Simulation summary

Formula	System	Theory	Remark	Result
gaseous Hf(CH2Ph)Cl3	name: (benzyl)trichlorohafnium	G0W0@ωB97X-D3(BJ)//ωB97X-D3(BJ)	not checked against measurements	binding energy of the occupied level numbered 25 from the HOMO, degenerate sets counted once 27.2 eV
gaseous CuH(dmap)	name: (1-dimethylamino-2-propoxo)hydridocopper	G0W0@ωB97X-D3(BJ)//ωB97X-D3(BJ)	not checked against measurements	binding energy of the occupied level numbered 25 from the HOMO, degenerate sets counted once 14.8 eV; binding energy of the occupied level numbered 26 from the HOMO, degenerate sets counted once 14.8 eV; binding energy of the occupied level numbered 27 from the HOMO, degenerate sets counted once 14.8 eV; binding energy of the occupied level numbered 28 from the HOMO, degenerate sets counted once 15.7 eV; binding energy of the occupied level numbered 29 from the HOMO, degenerate sets counted once 15.7 eV; binding energy of the occupied level numbered 30 from the HOMO, degenerate sets counted once 16.4 eV
gaseous Ru(Me-amd)2	name: bis(N,N'-dimethylacetamidinato)ruthenium	G0W0@ωB97X-D3(BJ)//ωB97X-D3(BJ)	not checked against measurements	binding energy of the occupied level numbered 25 from the HOMO, degenerate sets counted once 16.0 eV; binding energy of the occupied level numbered 26 from the HOMO, degenerate sets counted once 16.1 eV; binding energy of the occupied level numbered 27 from the HOMO, degenerate sets counted once 17.0 eV; binding energy of the occupied level numbered 28 from the HOMO, degenerate sets counted once 20.9 eV; binding energy of the occupied level numbered 29 from the HOMO, degenerate sets counted once 22.7 eV; binding energy of the occupied level numbered 30 from the HOMO, degenerate sets counted once 23.6 eV
gaseous WCl5(NEt2)	name: pentachloro(diethylamido)tungsten	G0W0@ωB97X-D3(BJ)//ωB97X-D3(BJ)	not checked against measurements	binding energy of the occupied level numbered 25 from the HOMO, degenerate sets counted once 24.7 eV; binding energy of the occupied level numbered 26 from the HOMO, degenerate sets counted once 24.9 eV; binding energy of the occupied level numbered 27 from the HOMO, degenerate sets counted once 25.2 eV; binding energy of the occupied level numbered 28 from the HOMO, degenerate sets counted once 28.8 eV
gaseous Mn(EtCp)2	name: bis(ethylcyclopentadienyl)manganese	G0W0@ωB97X-D3(BJ)//ωB97X-D3(BJ)	not checked against measurements; a ground state's spin is unsure	binding energy of the occupied level numbered 25 from the HOMO, degenerate sets counted once 24.6 eV; binding energy of the occupied level numbered 26 from the HOMO, degenerate sets counted once 26.8 eV
gaseous Ir(C5Me5)(C2H4)2	name: bis(ethylene)(pentamethylcyclopentadienyl)iridium	G0W0@ωB97X-D3(BJ)//ωB97X-D3(BJ)	not checked against measurements	binding energy of the occupied level numbered 25 from the HOMO, degenerate sets counted once 23.2 eV; binding energy of the occupied level numbered 26 from the HOMO, degenerate sets counted once 24.4 eV; binding energy of the occupied level numbered 27 from the HOMO, degenerate sets counted once 27.2 eV
gaseous SnCl2(NMe2)	name: dichloro(dimethylamido)tin	G0W0@ωB97X-D3(BJ)//ωB97X-D3(BJ)	not checked against measurements	binding energy of the occupied level numbered 25 from the HOMO, degenerate sets counted once 23.9 eV; binding energy of the occupied level numbered 26 from the HOMO, degenerate sets counted once 29.0 eV; binding energy of the occupied level numbered 27 from the HOMO, degenerate sets counted once 30.0 eV
gaseous Co(CO)(NO)(SMe2)	name: carbonyl(dimethyl sulfide)(nitrosyl)cobalt	G0W0@ωB97X-D3(BJ)//ωB97X-D3(BJ)	not checked against measurements; spin-contaminated	binding energy of the occupied level numbered 25 from the HOMO, degenerate sets counted once 16.2 eV; binding energy of the occupied level numbered 26 from the HOMO, degenerate sets counted once 16.3 eV; binding energy of the occupied level numbered 27 from the HOMO, degenerate sets counted once 16.4 eV; binding energy of the occupied level numbered 28 from the HOMO, degenerate sets counted once 18.6 eV; binding energy of the occupied level numbered 29 from the HOMO, degenerate sets counted once 19.7 eV; binding energy of the occupied level numbered 30 from the HOMO, degenerate sets counted once 20.6 eV
gaseous FeCp(SiH3)(CO)	name: carbonyl(cyclopentadienyl)(silyl)iron	G0W0@ωB97X-D3(BJ)//ωB97X-D3(BJ)	not checked against measurements	binding energy of the occupied level numbered 25 from the HOMO, degenerate sets counted once 18.4 eV; binding energy of the occupied level numbered 26 from the HOMO, degenerate sets counted once 18.7 eV; binding energy of the occupied level numbered 27 from the HOMO, degenerate sets counted once 22.9 eV; binding energy of the occupied level numbered 28 from the HOMO, degenerate sets counted once 27.4 eV; binding energy of the occupied level numbered 29 from the HOMO, degenerate sets counted once 34.4 eV
gaseous SnCl2(OtBu)	name: (tert-butoxo)dichlorotin	G0W0@ωB97X-D3(BJ)//ωB97X-D3(BJ)	not checked against measurements	binding energy of the occupied level numbered 25 from the HOMO, degenerate sets counted once 30.4 eV
gaseous SiH(NHtBu)2	name: bis(tert-butylamido)hydridosilicon	G0W0@ωB97X-D3(BJ)//ωB97X-D3(BJ)	not checked against measurements	binding energy of the occupied level numbered 25 from the HOMO, degenerate sets counted once 27.4 eV